Calculated properties

compound; symmetry; system; functional; remark; result
amorphous form of In2O3; -; "O atom (bonded to 4 In; 3.98 Å from the defect) at interstitial H (charge -1; as a hydroxyl; nearest metals In at 2.6 Å, In at 2.7 Å, In at 3.0 Å, In at 3.2 Å and In at 3.2 Å)"; LAK on r²SCAN geometries; "such values missed their lab check; a learned potential made the glass; it may ionize in a larger cell; metals trap two of the electrons, and in HSE06 such forms are almost never as stable as charge +1; includes a lasting rearrangement of the glass; the sign means little, as η is near 1"; ¹⁷O NMR quadrupolar coupling parameter C_Q 1.18 MHz
bimolecular gas-phase exchange WOCl4 + Zn(C2H5)2 → WO(C2H5)Cl3 + Zn(C2H5)Cl; -; -; CCSD(T)//ωB97X-D3(BJ); not checked against measurements; ΔH_rxn at 298 K -75.0 kJ/mol
gas-phase dissociative electron attachment e⁻ + AlCpMe2 → AlMe2⁻ + Cp; -; -; r²SCAN-D4//ωB97X-D3(BJ); not checked against measurements; 0 K thermochemical threshold energy 2.51 eV
rearranged bare β-Si3N4(0001) after 3-for-1 replacement of nitrogen by fluorine (1.3 N replaced per nm²); -; removal of one surface atom as SiF4(g), 1.50 nm² supercell; rev-vdW-DF2//r²SCAN+rVV10; "not checked against measurements; a rebuilt layer, which a real surface needn't reach; an upper bound"; energy cost of removal at the easiest site found, with any ligands abstracted from the surface 9.31 eV
a free-standing (110) film of 4 cation layers cut from tetragonal (P42/nmc) HfO2; -; indexed on a 3.6 × 3.6 × 5.2 Å cell, in-plane lattice relaxed, with areas as cut, bare, held to its symmetry; r²SCAN+rVV10; "not checked against measurements; keeps its phase only while its symmetry is held"; "specific surface energy (mean of both faces) 2.43 J/m2; energy above the bulk monoclinic (P21/c) polymorph 1113.8 meV per cation; absolute value of the vacuum-level discontinuity across the film 0.00 eV"
the reaction CH3CO* → CH3* + CO* on Rh(211); -; -; RPBE//rev-vdW-DF2; -; energy barrier for the surface reaction from the adsorbed initial state 0.85 eV
organosilicate glass (SiCOH) with CH2 as a quarter of its bridges (modelled as Si32C16O48H32); -; reaction Si-C + HF → Si-F + H-C of one molecule with one Si-C bond, at one 1.86 Å bond picked as typical, with the attacked Si bonded to 2 O and 2 C, and the leaving C to 2 H and 2 Si at angles of 108°, 110° and 118° to the bond; PBE0-D3(BJ) on r²SCAN+rVV10 geometries; "the same calculation in r2SCAN+rVV10 missed its lab check on reaction energies; the glass is a bond-switching model"; energy of the product minus that of the free molecule plus the empty glass -0.72 eV
In-Ga-Zn oxide (amorphous, 2:1:1 metal atomic ratio); -; Ga atom (bonded to 4 O at 1.82 to 1.89 Å), quenched structure 4, no defects; r²SCAN with semicore states; "such values missed their lab check; a learned potential made the glass"; quadrupole interaction constant C_Q of the ⁷¹Ga nucleus 9.8 MHz
splitting of Ge(OH)3-OGe(OH)3 (GeO2 model cluster) at the Ge–O bond by H2O2 (its O–O bond remaining unbroken) under aqueous conditions; -; plus 3 explicit H2O, etchant conc. 1 M, proceeding associatively; LC-ωPBE-D3(BJ)/SMD//B3LYP-D4; this method missed its lab check; "ΔG‡ at 25 °C (maximum rise in G from the reactants or any prior minimum) 53.9 kJ/mol; decadic logarithm of the Eyring–Polanyi rate per bond in s⁻¹ at 25 °C with etchant at 1 mol dm⁻³ 3.4"
the transition state of the gas-phase silylation Ru(CH3)Cp(CO)2 + SiH4 → Ru(SiH3)Cp(CO)2 + CH4; -; singlet path; ωB97X-D3(BJ); -; "r_Ru–C (breaking bond) 2.17 Å; breaking-bond Ru-C MBO 0.81; r_H–Si (breaking bond) 1.90 Å; breaking-bond H-Si MBO 0.27; incipient Ru–Si bond distance 2.40 Å; Mayer bond order (MBO) of the Ru–Si bond being formed 0.82"
solution-phase Si–Br scission by HF (halogen-etched silicon model cluster Si(SiH3)3–Br, water as solvent); -; plus 3 explicit H2O, etchant conc. 1 M, proceeding associatively; DLPNO-CCSD(T)/CBS//B3LYP-D4 plus ωB97M-V/SMD solvation; "this method missed its lab check; no saddle was found, so a constrained structure stands in for it"; Gibbs energy at 25 °C of the second transition state, where the silicon–bromine bond breaks, referenced to infinitely separated reactants 50.6 kJ/mol
VO2⁻(g) → VO⁻(g) + O(g); -; -; ωB97M-V//ωB97X-D3(BJ); not checked against measurements; ΔE_diss(0 K) 6.15 eV
substitutional P on Mo sites at the (114)[1-10] symmetric tilt grain boundary of C11b-MoSi2; -; solute coverage of one atom per 0.81 nm²; PBEsol; "not checked against measurements; a lower, rearranged form isn't counted; the fracture surfaces are metastable"; effect of solute on work of separation, per solute atom, Rice-Wang (positive = cohesion-enhancing, negative = embrittling), ground-state solute site on either fracture surface -3.71 eV
GaN (000-1) face covered with adsorbed hydrogen; -; reaction H(g) + H* → H2(g) (abstraction by a radical) at a surface N atom, fractional H surface coverage 0.75, slab supercell with 1.05 nm² surface area per side; transition-state theory on rev-vdW-DF2//r²SCAN+rVV10; r2SCAN+rVV10 missed its lab check on barriers; log10 of the gas-surface reaction rate in s⁻¹ per free site at a reactant gas pressure of 1 Torr and 700 °C 5.5
anatase polymorph of TiO2 doped substitutionally with 1 Sc (for Ti) and interstitially with 1 Li per 8 formula units; -; lowest arrangement found, stress-free, space group Cmm2, the ideal anatase cell's axes a ≤ b, single domain at 0 K and fixed strain; LDA; "the same calculation in r2SCAN+rVV10 missed its lab check; functionals give different space groups; the cell is polar, so this may be a frozen ferroelectric's response"; "relative permittivity εr in the b direction from the D–E chord between ±1 MV/cm 84.5; induced dipole moment per unit volume along b in a 1 MV/cm field 7.39 μC cm⁻²; volumetric capacitive energy density at 1 MV cm⁻¹ along b 3.28 J/cm³"
reaction in which H2O2 in water oxidizes the germanium–silicon bond of the SiGe model cluster Ge(OH)2F-SiH3; -; multistep oxidation in 1 M etchant with 3 extra explicit solvent waters; LC-ωPBE-D3(BJ)/SMD//B3LYP-D4; "this method missed its lab check; ωB97M-V's barriers for Ge and SiGe are far above those from measured etch rates"; "ΔG‡ at 25 °C (maximum rise in G from the reactants or any prior minimum) 106.5 kJ/mol; decadic logarithm of the Eyring–Polanyi rate per bond in s⁻¹ at 25 °C with etchant at 1 mol dm⁻³ -5.9"
bare AlN(10-10); -; band of the Mo-N stretch of N bonded to two Al and Mo (one mode per cell) at the reacting site after the step MoO2Cl2 → MoO2Cl* + Cl*, 0.9 nm² surface cell; PBEsol; "not checked against measurements; the product may have lower forms"; out-of-plane IR intensity per cell 150 km/mol
rutile TiO2 with 4 Al for Ti and 2 O vacancies in 12 formula units; -; one quasi-random cell, stress-free; LDA; not checked against measurements; energy relative to 0.667 rutile TiO2 + 0.167 corundum Al2O3 311.0 meV per formula unit
H_i in a-Ga-Zn-O (Ga:Zn = 2:1); -; avg. over sites; HISS; "a learned potential made the glass; not checked against measurements"; "lowest one-hop O–O proton transfer barrier, q = +1 0.83 eV; lowest activation energy for one-step transfer of H from metal to oxygen forming OH, charge -1 1.81 eV"
CuNb4Si; P4/mcc; crystal structure from r2SCAN; PBEsol; -; average Fermi velocity 2.69 ×10⁵ m/s
SiH2(NMe2)2 adsorbed on bare CoSi2(111), ending in a Si-Co-Si trilayer; -; adsorbed as the whole molecule, 0.91 per square nanometre; rev-vdW-DF2; "not checked against measurements; partly dissociated, with a bond stretched by over 18%"; adsorbate binding energy Eb (more negative = stronger binding) -2.09 eV
Σ59 (553)[1-10] symmetric tilt grain boundary in CsCl-type RuAl; -; -; r2SCAN; -; largest cavity radius, center to nearest nucleus 2.04 Å
SiGe (F-43m) with P on 0.926% of the Si sites (2.2×10²⁰ cm⁻³); -; ordered alloy, periodic array of neutral dopants, at the undoped r2SCAN lattice, no spin-orbit coupling; TASK on r²SCAN geometries; the same calculation in HSE06 missed its lab check; calculated Δ(EC − EV) on doping for the host-like band edges -0.013 eV
4-atom Rh cluster on a free-standing MoS2 monolayer with 1/16 of the top-layer S atoms removed; -; minimum-energy configuration found, non-reacted with the surface; PBEsol; "the same calculation in r2SCAN+rVV10 missed its lab check; each separated part has a vacancy of its own; rests on an intact structure that is metastable against reacting with the surface"; "average adatom–adatom binding energy per atom of the cluster, isolated-adatom reference (positive = attractive) -0.33 eV; energy to remove one atom from the cluster as an isolated adatom -0.69 eV; dissociation energy into adsorbed 2-atom and 2-atom clusters 0.20 eV"